When an O atom (bonded to 1 In, 1 Ga and 1 Zn; to 1 In, 1 Ga and 2 Zn without the defect; 2.33 Å from the defect) at an O vacancy holding one H (charge +1; as H on metal; the missing O was bonded to 1 In, 2 Ga and 1 Zn; nearest metals Ga at 1.7 Å, In at 2.5 Å, Ga at 2.6 Å, Zn at 2.7 Å and Ga at 3.4 Å) in low-density amorphous InGaZnO₄ (5.53 g/cm³) is calculated with r2SCAN meta-GGA (remark: not checked against measurements; a learned potential made the glass; without the cell's charged background, about 0.2 eV higher per unit of positive charge; with the core hole its sign may differ), the initial-state O 1s core-level shift (CLS) from the mean O binding energy in the defect-free film is -0.27 eV and the initial-state ΔBE(O 1s) vs. the same atom without the defect is -0.12 eV.

When H2O adsorbed on a full inhibitor layer of HCOOH (bound by HCOOH + OH* → CHO2* + H2O; 4.1 per nm²) on a-SiO₂ with a surface OH coverage of 4.1 per nm² (1.45 nm² of surface per supercell) is calculated with transition-state theory on optB88-vdW//r²SCAN+rVV10 (remark: r2SCAN+rVV10 missed its lab check on layers' densities and losses; one patch of a glass that a learned potential made; the reference surface relaxed to a lower form; the slab has a lower form), the k_B T² d ln k_des/dT for molecular desorption at 250 °C is 0.46 eV, the log10[k_des,mol (s⁻¹)] at 150 °C is 9.4, the log10[k_des,mol (s⁻¹)] at 250 °C is 10.5, the log10[k_des,mol (s⁻¹)] at 350 °C is 11.2 and the log10[k_des,mol (s⁻¹)] at 450 °C is 11.7.